| Compound | Symmetry | Case | Functional | Remark | Result | measured |
|---|---|---|---|---|---|---|
| MoPC | Pmm2 | - | DFT (PBEsol) | - | theoretical band gap 0.00 eV | - |
| VNbS4 | P-6m2 | -2.4% biaxial strain in the (0001) plane | rVV10 | - | volume 18.4 Å³/atom | - |
| ordered Mg$_{0.25}$Zn$_{0.75}$O | Cm | chemically ordered, Cm | DFT (LDA) | - | energy relative to the Pm order with 38% unlike pairs -0.730 meV/atom | - |
| HfO2 | P42/nmc | -1.2% biaxial strain in the (100) plane | DFT (PBEsol) | doubtful | hole mass (harmonic mean over directions) 2.109 m_e | - |
| Si$_{3}$Ge$_{2}$Sn | Imm2 | ε$_{biax}$ = -1% in the (001) plane | DFT (PBE) | - | lattice constant a 4.020 Å; lattice constant b 4.026 Å; lattice constant c 17.43 Å; density 4.100 g/cm³; mean distance to the nearest neighbour 2.449 Å; shortest distance from Sn to its first shell of neighbours 2.573 Å | - |
| ordered MgS$_{0.5}$Se$_{0.25}$Te$_{0.25}$ | P3m1 | - | PET-OMat-S (machine-learned potential) | - | shear modulus (Hill average) 14.92 GPa; Young's modulus (Hill average) 40.28 GPa; elastic constant C11 66.42 GPa; elastic constant C12 35.84 GPa; elastic constant C13 33.29 GPa; elastic constant C33 65.37 GPa | - |
| TiMo3Al2C2 | P3m1 | +1% uniaxial strain along [0001] | DFT (PBEsol) | - | lattice constant a 2.991 Å; lattice constant c 13.55 Å; density 6.541 g/cm³; mean distance to the nearest neighbour 2.262 Å; shortest distance from Mo to its first shell of neighbours 2.099 Å; longest distance from Mo to its first shell of neighbours 2.104 Å | - |
| type-VIII clathrate Si | - | - | DFT (LDA) | - | theoretical smallest direct gap 1.344 eV | Si (Fd-3m): smallest direct gap = 3.5 eV (approximate value) |
| PdAuAg$_{6}$In$_{4}$ | Cm | - | DFT (LDA) | - | formation energy -0.15 eV/atom | - |
| MoAg | Cmmm | - | DFT (PBE) | - | formation energy 0.51 eV/atom | - |
| GeSi$_{8}$C | Imm2 | +2.25% [010]/[100] shear strain | GFN1-xTB (tight binding) | - | energy relative to the unstrained cell 1.129 meV/atom; shear stress 0.820 GPa | - |
| RbBr$_{2}$I | P4/mmm | - | DFT (PBEsol) | without LO-TO splitting | highest zone-center phonon 224 cm-1 | - |
| orthorhombic LaLuO$_{3}$ | - | under uniaxial strain of -3% in the [010] direction | DFT (PBE) | - | longest distance from Lu to its first shell of neighbours 2.228 Å; mean transverse strain 0.835 % | - |
| BaCuTiO4 | I4mm | at 6 GPa | DFT (PBEsol) | - | density of states within about 0.2 eV of the Fermi level 0.091 states/eV per atom | - |
| Ti | P6/mmm | (11-20) in-plane biaxial strain of +1.6%, no out-of-plane cell relaxation | GFN1-xTB (tight binding) | without LO-TO splitting | highest zone-center phonon 268 cm-1 | - |
| InGaO$_{3}$ | R-3 | - | WC | - | theoretical band gap 1.66 eV | InGaO3 (β-Ga2O3 type, C2/m): band gap = 3.3 eV (approximate) |
| HfMoS$_{4}$ | - | atomically thin sheet | DFT (r2SCAN) | - | work function 6.33 eV | - |
| ordered Ga$_{0.5}$Al$_{0.5}$N | Pm | - | DFT (PBE) | without LO-TO splitting | highest zone-center phonon 781 cm-1 | - |
| Cu$_{6}$ZnGe | P-6m2 | (0001) in-plane biaxial strain of +1.6%, no out-of-plane cell relaxation | DFT (PBEsol) | - | theoretical band gap 0.00 eV | - |
| ordered Hf$_{0.5}$Ti$_{0.5}$IrSi$_{2}$ | Pm | - | rev-vdW-DF2 | doubtful: it includes the strain energy of another functional's geometry | formation energy -0.43 eV/atom | - |
| TaS2 | R-3m | - | r²SCAN+rVV10 | - | density of states within about 0.2 eV of the Fermi level 0.487 states/eV per atom; mean Fermi velocity 5.432 10⁵ m/s | - |
| PbZrO$_{2}$Se | P4/mmm | - | DFT (PBEsol) | without LO-TO splitting | highest zone-center phonon 405 cm-1 | - |
| Al$_{2}$SiGeO$_{7}$ | Cm | - | DFT (r2SCAN) | - | density 3.862 g/cm³; mean distance to the nearest neighbour 1.699 Å; lattice constant a 6.333 Å; lattice constant b 7.813 Å; lattice constant c 4.924 Å; β of the conventional cell 109.7 ° | - |
| MoCoNiSi$_{6}$ | Imm2 | - | PET-OMat-S (machine-learned potential) | without LO-TO splitting | highest zone-center phonon 398 cm-1 | - |